DFT results

crystal, symmetry, system, method, remark, result
amorphous-phase Hf2Si2O5N2, -, "one Ar atom, at one cell's bottleneck, in a ring of 2 Hf, 4 Si, 2 N and 4 O atoms, centred 1.83 Å from the nearest atom of the undisturbed glass, closest contact Ar to O 2.43 Å, at the transition state", r2SCAN+rVV10, a learned potential made the glass, atoms-in-molecules (AIM) charge on argon 0.00 e; maximum atomic displacement of the glass 0.67 Å; ΔE_strain of the amorphous host 1.15 eV
CoSi2, "Fm-3m, cubic", "Ar in an interstitial position, most stable site, Ar takes a site of Co and pushes that atom out, Ar next to 8 Si and 1 Co, host Co displaced off the lattice sites", DFT (r2SCAN), -, partial charge on argon from Bader analysis -0.22 e; Bader atomic volume of argon 16.6 Å3
amorphous-phase Y2Si2O7, -, "one Ar atom, at one cell's lowest site, centred 2.46 Å from the nearest atom of the undisturbed glass, closest contact Ar to O 2.72 Å, at rest", r2SCAN+rVV10, a learned potential made the glass; bonds of the glass change, atoms-in-molecules (AIM) charge on argon -0.03 e; maximum atomic displacement of the glass 2.14 Å; ΔE_strain of the amorphous host 0.27 eV; residual strain energy after gas removal 0.03 eV
RhSi, "Pnma, orthorhombic", "Ar in an interstitial position, another low site, Ar takes a site of Si and pushes that atom out, Ar next to 6 Rh and 1 Si, host Si displaced off the lattice sites, 0.51 Å from the nearest ideal Si site", DFT (r2SCAN), -, partial charge on argon from Bader analysis -0.10 e; Bader atomic volume of argon 14.3 Å3